First-principles data

monoclinic Na₂Sr₃PbO₆ (C2/m, no. 12) was studied in r2SCAN shifted to the HSE06 gap, where its refractive index at long wavelengths equals 1.97, its electronic permittivity equals 3.86, its refractive index at 589 nm equals 2.05, its birefringence at long wavelengths equals 0.008, its birefringence at 589 nm equals 0.015 and its Abbe number equals 12.

trigonal Li₂CeBr₆ (P3̄1m, no. 162) was studied in r2SCAN+rVV10 shifted to the HSE06 gap, where its refractive index at long wavelengths equals 1.99, its electronic permittivity equals 3.96, its refractive index at 589 nm equals 2.13, its birefringence at long wavelengths equals 0.063, its birefringence at 589 nm equals 0.092 and its onset of direct absorption at 1 per μm equals 2.82 eV.

Within r2SCAN shifted to the HSE06 gap, cubic In₂SiF₆ (Fm3̄m, no. 225) is found to have a refractive index at long wavelengths of 1.72, an electronic permittivity of 2.96, a refractive index at 589 nm of 1.77, a Abbe number of 21, an onset of direct absorption at 1 per μm of 4.70 eV and a theoretical onset above band gap of 0.01 eV.

Within r2SCAN+rVV10 shifted to the HSE06 gap, triclinic C₃₆H₃₈ (P1̄, no. 2) is found to have a refractive index at long wavelengths of 1.83, an electronic permittivity of 3.33, a refractive index at 589 nm of 1.92, a birefringence at long wavelengths of 0.505, a birefringence at 589 nm of 0.691 and an onset of direct absorption at 1 per μm of 3.36 eV.